First-principles data

reaction Ti(CH3CH(CH3)O)(CH3C(CH3)O)* → Ti(CH3CH(CH3)O)* + CH3C(CH3)O* on Si-terminated C54-TiSi2(111) | RPBE//rev-vdW-DF2 (remark: the barrier may be too low, as DFT didn't follow the whole path) | energy barrier for the surface reaction from the adsorbed initial state: 0.79 eV
CHOH on Cl/Rh(111) at an Cl precoverage of 6.0 atoms/nm², 1.01 nm² of surface per periodic cell | rev-vdW-DF2 | sum of net atomic Bader charges over the adsorbate: 0.17 e | adsorption-induced work function change: -0.09 eV | top harmonic vibrational frequency of the adsorbed species: 3331 cm^-1
one added water molecule (whole or as two hydroxyls) in amorphous In-Ga oxide (In:Ga = 1:2), charge 0, as two hydroxyls, with O bonded to In at 2.12 Å, In at 2.17 Å, and O bonded to Ga at 1.93 Å, In at 2.19 Å | r2SCAN meta-GGA (remark: a learned potential made the glass) | highest defect-mode frequency in the harmonic, fixed-host approximation: 3609 cm^-1 | mean Bader charge on those oxygen atoms: -1.27 e
monoclinic HfO2 (P21/c), F on O's site next to interstitial H, charge -1, spin 1/2, on the O site with 3 Hf at a mean 2.08 Å, about C1 symmetry, nucleus: O with 3 Hf at 2.01 to 2.11 Å, 3.53 Å from the atom with the most spin | r2SCAN on HSE06 geometries (remark: this charge is never the stable one; in a test radical the isotropic part was over 25% off the all-electron value) | ¹⁷O Fermi contact term: -9.52 MHz | uniaxial hyperfine constant b of the oxygen-17 nucleus (A∥ = a + 2b): -3.61 MHz
In-Zn-O in the amorphous phase (In:Zn at. ratio 1:1), In atom (bonded to 6 O; to 5 O without the defect; 2.71 Å from the defect) at interstitial H (charge -1; as a hydroxyl; nearest metals In at 2.6 Å, In at 2.7 Å, In at 2.7 Å, Zn at 2.9 Å and Zn at 3.1 Å) | LAK on r2SCAN geometries (remark: such values missed their lab check, which had only other elements; a learned potential made the glass; metals trap two of the electrons, and in HSE06 such forms are almost never as stable as charge +1; includes a lasting rearrangement of the glass) | C_Q(¹¹⁵In): 140 MHz
polar orthorhombic (Pca21) Hf0.5Zr0.5O2 with Gd on 6.25% of the cation sites and compensating vacancies on 1.56% of the O sites, (001) film at -3% biaxial strain, one quasi-random Hf15Zr15Gd2O63 cell, uniform polarization reversal with the polar and spacer layers swapping roles | HSE06 on r2SCAN+rVV10 geometries (remark: 4f levels left out) | computed band gap Eg (at the transition state): 5.1 eV
hydrogen transfer from adsorbed C₂H₄ to the Si-terminated (101̄1) surface of hexagonal MoSi₂ to form adsorbed CH₂CH | rev-vdW-DF2 | C-H bond length in the transition state (breaking bond): 1.61 Å | magnitude of the TS imaginary frequency with the slab atoms held fixed: 1035 cm^-1 | total net Bader charge of the adsorbed species in the TS geometry: -1.50 e | ZPE difference between transition state and initial state: -0.16 eV
GaN(0001) surface with hydrogen adatoms, reaction AlCH3(g) → AlCH3* (adsorption of a growth species), 0.75 ML H coverage, 1.05 nm² surface cell | ωB97M-V//r2SCAN+rVV10 (remark: not checked against measurements) | energy of adsorption (negative when energetically favourable): -2.66 eV
In ad-cluster of 4 atoms on W(110), minimum-energy configuration found, non-reacted with the surface | DFT (PBEsol) (remark: the same calculation in r2SCAN+rVV10 missed its lab check) | binding energy per atom relative to isolated adatoms (positive = bound): 0.23 eV | energy required to detach a single atom from the cluster onto the bare surface as an isolated adatom: 0.39 eV | energy released per atom on forming the adsorbed cluster from free gas-phase atoms (positive if exothermic): 3.54 eV | energy required to break up into separate 2- and 2-atom clusters on the surface: 0.44 eV
Pt2CuAl (P4/mmm), r2SCAN structure | LAK | mean Fermi velocity vF: 7.79 ×10⁵ m/s
3-cation-layer free-standing (110) slab of α-PbO₂-structured GeO₂ (Pbcn), indices based on a 4.3 × 5.3 × 4.8 Å unit cell, bare surfaces | r2SCAN+rVV10 (remark: not checked against measurements) | average cation Bader charge in cation layer 1 from the surface (averaged over both surfaces): 2.52 e | average cation Bader charge in cation layer 2 from the surface (averaged over both surfaces): 2.59 e
breaking in water of the molybdenum–oxygen bond of MoO₂(OH)-OMoO₂OH, a cluster mimicking MoO₃, by NH₂OH binding through its own oxygen, extra explicit waters: 3, etchant: 1 M, path: new group binds to the metal first | ωB97M-V/SMD//B3LYP-D4 (remark: this method missed its lab check; in ωB97M-V/SMD it lies below a neighboring minimum, so is no barrier from that side; includes the metal's uptake of water; the metal may hold too few waters; forms with a further bridge, which can be much lower, were left out) | Gibbs energy of the Mo–O cleavage/H-transfer transition state TS2 at 25 °C relative to the reactants at infinite separation: 17.3 kJ/mol
Al₂O₃(0001) (α phase, clean surface), ordered monolayer of the phosphonic acid C6H6F9O3P (R-PO(OH)2 → RPO3H* + H*, R = 1H,1H,2H,2H-perfluorohexyl, H* on a surface anion), Γ = 2.56 molecules nm⁻², 1/cell | r2SCAN+rVV10 on rev-vdW-DF2 geometries (remark: not checked against measurements; protons moved, so the layer isn't quite the equation's product; includes a rearrangement of the surface) | energy change per molecule on reaction of the gas with the uncoated surface (negative if energy is released): -5.09 eV
gas-phase reaction Ti(C5Me5)Et3 → Ti(C5Me5)Et2 + Et | a collision-limit estimate on PBE0-D3(BJ) (remark: not checked against measurements) | upper-bound log10 k(p→∞) at 200 °C, with k in s⁻¹: -2.0 | upper-bound log10 k(p→∞) at 300 °C, with k in s⁻¹: 1.7 | upper-bound log10 k(p→∞) at 400 °C, with k in s⁻¹: 4.3
gaseous NbF4(OH2), name: aquatetrafluoroniobium | ωB97M-V//ωB97X-D3(BJ) (remark: not checked against measurements) | IE_ad: 7.37 eV
TaSi2 (P6222), Ag migration by the vacancy mechanism, on Ta's site, paired with a vacancy of Ta, rich limits set by the pure elements or spontaneous vacancies, ignoring other compounds | optB86b-vdW on r2SCAN geometries (remark: the same calculation in r2SCAN missed its lab check; an upper bound; a lower path may be missing; diffusion in real samples may be far faster) | diffusion activation energy at the equilibrium vacancy concentration under Ta-rich conditions: 8.26 eV | diffusion activation energy at the equilibrium vacancy concentration under Si-rich conditions: 6.90 eV
TiC (Fm3̄m), Hᵢ center, H at its preferred site, with 1 C in its coordination shell | r2SCAN meta-GGA (remark: rough, from a coarse k-mesh) | Ω_rel: 2.3 Å3
electron-impact dissociative attachment of HfH₃Cl gas forming HfH₂Cl and H⁻ | r2SCAN-D4//ωB97X-D3(BJ) (remark: not checked against measurements) | thermodynamic energy threshold E_thr at 0 K: 2.57 eV
CH₃C adsorbed on NiAl(110) exposing both Al and Ni atoms | rev-vdW-DF2 (remark: this method missed its lab check) | energy of formation from CH₄(g) and H₂(g): 2.10 eV
aqueous-phase hydrolysis of the Si-O linkage by H₃O⁺ in the Si(OSiH₃)₂(OCH₃)-OSiH₃ cluster representing SiO₂, 3 additional explicit H₂O, etchant at 1 mol L⁻¹, alternative pathway (associative) rather than the lowest found | r2SCAN-D4/SMD//B3LYP-D4 (remark: this method missed its lab check; probably too high, as the hydronium must stay beside the bond) | ΔG‡ at 25 °C (maximum rise in G from the reactants or any prior minimum): 92.4 kJ/mol
amorphous In-Ga-Zn oxide (In:Ga:Zn = 1:1:4), O atom (bonded to 1 In and 3 Zn; 3.25 Å from the defect) at an O vacancy holding one H (charge +1; as H on metal; the missing O was bonded to 4 Zn; nearest metals Zn at 1.9 Å, Zn at 2.1 Å, Zn at 2.4 Å, Zn at 2.8 Å and Zn at 2.9 Å) | r2SCAN meta-GGA (remark: not checked against measurements; a learned potential made the glass; without the cell's charged background, about 0.2 eV higher per unit of positive charge; with the core hole its sign may differ) | ΔEB(O 1s, initial state) with respect to the pristine-film O average: 0.15 eV | initial-state contribution to the O 1s binding energy shift, referenced to the same atom with no defect present: -0.03 eV
an adlayer of Cp on Ni/Si-terminated NiSi(010) (axes b < a < c), 1.73 nm² cell | rev-vdW-DF2 (remark: at best metastable in rev-vdW-DF2) | work function Φ at 4.6 nm⁻²: 3.90 eV | Bader net charge per adsorbed species (mean) at 4.6/nm²: -0.80 e
gaseous MnO, name: manganese monoxide | binary-encounter-Bethe (BEB) theory on Hartree-Fock orbitals with an ωB97M-V threshold (remark: not checked against measurements; its ionization threshold is unsure; Hartree-Fock's electronic state may differ from DFT's) | k_ion (Maxwellian electrons, kBT = 2 eV): 2.5e-16 m³/s | k_ion (Maxwellian electrons, kBT = 3 eV): 1.5e-15 m³/s | k_ion (Maxwellian electrons, kBT = 5 eV): 7.9e-15 m³/s | k_ion (Maxwellian electrons, kBT = 10 eV): 3.5e-14 m³/s
single O atom inserted into amorphous Mo₂C, mean over cells, most stable site half filled in equilibrium with ideal triplet O2 gas | RPBE on rescaled r2SCAN geometries (remark: not checked against measurements; a learned potential made the glass) | log₁₀(p/bar) of the gas at 25 °C: -55.0 | log₁₀(p/bar) of the gas at 100 °C: -42.0 | log₁₀(p/bar) of the gas at 400 °C: -19.0
D0a TaNi₃, after r2SCAN structural relaxation, unit cell with a < c < b | PBEsol + Boltzmann transport with a constant mean free path (remark: the same calculation in r2SCAN missed its lab check; so anisotropic that a polycrystal's value can lie far from the mean) | ordinary Hall effect (OHE) coefficient in a weak a-axis magnetic field at 295 K (negative for electrons): 2.59 ×10⁻¹⁰ m³/C | low-field ordinary Hall constant at 295 K for a field applied along the b direction (positive if hole-like): 1.18 ×10⁻¹⁰ m³/C | weak-field ordinary Hall constant at 295 K for a c-axis field (positive if hole-like): -0.134 ×10⁻¹⁰ m³/C | directional mean of the ordinary Hall coefficient for ωcτ ≪ 1 at 295 K (RH < 0 for electrons): 1.21 ×10⁻¹⁰ m³/C
freestanding ZrO₂ membrane with (011) faces and 8 cation layers, derived from the polar oIII polymorph (Pca2_1), polar along c, each face carrying 1 HF per 38 Å² surface cell | r2SCAN+rVV10 (remark: not checked against measurements; it may have no barrier to the lower form; only metastable) | mean bond length of F bound to 1 cation (at the polarization's positive face): 1.93 Å | mean Bader charge of F bound to 1 cation (at the polarization's positive face): -0.71 e | mean cation–O bond length for 3-coordinate O on the positively polarized surface: 2.12 Å | average Bader charge of O_3c on the P+ surface: -1.31 e | mean length of the bonds from OH to its 2 coordinating metal ions at the positive polar termination: 2.23 Å | average Bader charge qB of OH bridging 2 cations on the positively polarised face: -0.72 e
gas-phase ion-pair formation e⁻ + Zr(CH2Ph)Cl3 → Zr(CH2Ph)Cl2⁺ (rearranged) + Cl⁻ + e⁻ | PBE0-D3(BJ)//ωB97X-D3(BJ) (remark: not checked against measurements) | thermodynamic energy threshold E_thr at 0 K: 7.11 eV
Si, Au_Si-Hᵢ associate, charge 0, spin 1, about Cs symmetry, nucleus: Si with 4 Si at 2.35 to 2.36 Å, 3.77 Å from the atom with the most spin, mean of 2 alike | r2SCAN on HSE06 geometries (remark: the ground state is unsure) | ∫(ρ↑ − ρ↓) dV over the atom's Voronoi cell: 0.038 electrons
otherwise clean silicon (001) surface with 2×1 periodicity and a single germanium atom immediately below the reaction site, reaction H* + H* → H2(g) (recombinative desorption) at neighbouring atoms of two dimers in one row (Si-H and Si-H), cell cross-section 2.36 nm² parallel to the surface | r2SCAN+rVV10 (remark: not checked against measurements; a bare dimer is flat rather than buckled in some state) | energy of reaction to the separated products: 1.98 eV | E_rxn, adsorbed final state, no desorption: 2.14 eV
pristine (110) facet of rutile-type SnO₂ | r2SCAN ΔSCF on r2SCAN+rVV10 geometries (remark: its lab check passed, but had no case like this) | vacuum-referenced O 1s XPS binding energy of the interior component at a depth of roughly 6 Å (calibrated to a single measured peak): 536.94 eV
amorphous SiO2 with 4.1 OH per nm², reaction O-H* + MoO2Cl2 → O-MoO2Cl* + HCl at a full inhibitor layer of aniline (bound by aniline + OH* → C6H6N* + H2O; 3.4 per nm²), less one molecule per cell,, 1.45 nm² cell | r2SCAN+rVV10 (remark: one patch of a glass that a learned potential made; the slab has a lower form) | Bader net atomic charge of the reacting Mo at the saddle point: 2.56 e | Bader net atomic charge of the reacting Cl at the saddle point: -0.60 e
the gas-phase reaction SiCl3(SH) → SiCl3 + SH | a collision-limit estimate on CCSD(T)//PBE0-D3(BJ) (remark: not checked against measurements) | upper-bound log10 k(p→∞) at 200 °C, with k in s⁻¹: -23.2 | upper-bound log10 k(p→∞) at 300 °C, with k in s⁻¹: -16.1 | upper-bound log10 k(p→∞) at 400 °C, with k in s⁻¹: -11.1